Computed values

Calculations on CN2Ru6 [P312, trigonal] (at the lattice parameters of Ta6CN2) with GGA-PBE yield a density of states within about 0.2 eV of the Fermi level of 1.323 states/eV per atom. With rSCAN, we obtain for HfPdRuSi2 [I-4m2, tetragonal] (at the lattice parameters of HfRuNiSi2) a density of states within about 0.2 eV of the Fermi level of 0.334 states/eV per atom. Calculations on Ag6Au5In3 [P3m1, trigonal] (-2.25% biaxial (0001) strain at constant perpendicular cell length) with PET-OMat-S (machine-learned potential) yield an energy relative to the unstrained cell of 10.89 meV/atom and a mean in-plane stress, positive in tension of -4.399 GPa. Calculations on GaMgO4Y [I4mm, tetragonal] with MACE-MPA-0+D3(BJ) (machine-learned potential) yield a formation energy of -2.67 eV per atom. Calculations on FeGeLa [P-62m, hexagonal] with SevenNet-0 (machine-learned potential) yield a formation energy of -0.39 eV per atom. Calculations on germanium monoxide [P4/nmm, tetragonal] with rev-vdW-DF2 yield a volume of 14.3 Å³ per atom. With HSE06@PBE, we obtain for Na2CaOF2 [P4/mmm] (+0.5% uniaxial strain along [001]) a calculated smallest direct gap of 3.780 eV. Calculations on C5NbTa4 [R-3m, rhombohedral] (+1% equibiaxial strain in (0001)) with DFT-LDA yield a strain normal to the (0001) plane of -0.754 %. With GGA-PBE, we obtain for yttrium tantalate [P2_1, monoclinic] (+1.6% equibiaxial strain in (001)) a mean in-plane stress, positive in tension of 5.065 GPa. Calculations on monoclinic cobalt monogermanide [C2/m, monoclinic] (+3% shear, axes [010] and [100]) with GGA-PBE yield a density of states within about 0.2 eV of the Fermi level of 0.593 states/eV per atom, an energy relative to the unstrained cell of 3.648 meV/atom and a shear stress of 2.866 GPa. With GGA-PBEsol, we obtain for CoNi2Si8W [P2/m, monoclinic] a density of states within about 0.4 eV of the Fermi level of 0.429 states/eV per atom. With DFT-LDA, we obtain for In2BSbAs2 [Imm2] (-2.25% biaxial strain in the (001) plane) a calculated band gap of 0.21 eV. Calculations on AlGa5N2P4 [Cm, monoclinic] (-1% uniaxial strain parallel to [010]) with GGA-PBEsol (remark: doubtful: the gap is so narrow that the bands may be inverted) yield a mean electron effective mass of 0.12 electron masses. With PET-MAD-S 1.6 (machine-learned potential), we obtain for GaIn2B3Sb6 [P3m1] a lowest optical phonon at the zone centre (negative if imaginary) of 24.84 cm⁻¹. Calculations on Ga3AlAs3Sb [Pmm2] with HSE06+D3(BJ)-ATM yield a calculated band gap of 1.33 eV. Calculations on AuBi2CuS4 [Pm, monoclinic] (-0.75% equibiaxial strain in (001)) with MACE-MPA-0 (machine-learned potential) yield an energy relative to the unstrained cell of 0.540 meV/atom and a mean in-plane stress, positive in tension of -0.514 GPa. Calculations on cesium iodide [Fm-3m, cubic] with GW (G₀W₀@PBE) yield a calculated smallest direct gap of 5.977 eV. When CsI (Pm-3m) is measured, the band gap is 6.37 eV. With r²SCAN, we obtain for Ga2LaNi [Cmmm, orthorhombic] (at 9 GPa) a volume of 18.1 Å³ per atom. Calculations on Co3Rh3W2 [Amm2, orthorhombic] (+3% uniaxial strain parallel to [001]) with GGA-PBEsol yield a density of states within about 0.2 eV of the Fermi level of 0.682 states/eV per atom, a spin polarisation near the Fermi level of -9.57 %, a largest spin moment on one atom of 0.548 μB and a uniaxial stress, positive in tension of 10.87 GPa. With r²SCAN, we obtain for BiSbCr2O6 [R3] a largest spin moment on one atom of 2.922 μB. With PBE+D3, we obtain for MgO2Zn [C2/m, monoclinic] (-2.4% uniaxial strain parallel to [100]) (remark: doubtful) a hole mass (harmonic mean over directions) of 0.931 m_e. Calculations on beta-silicon nitride (-1.5% equibiaxial strain in (10-10)) with GFN1-xTB (tight binding) yield a mean electron effective mass of 1.23 electron masses. In experiments on Si3N4 (amorphous), the electron mass is 0.5 m_e (film, approximate value). With GGA-PBE, we obtain for Al3AsPSb [P3m1, trigonal] a volume of 24.7 Å³ per atom. Calculations on AsIn2P [I-42d, tetragonal] (+1.5% uniaxial strain parallel to [001]) with GGA-PBEsol yield an energy relative to the unstrained cell of 0.995 meV/atom and a uniaxial stress, positive in tension of 0.803 GPa.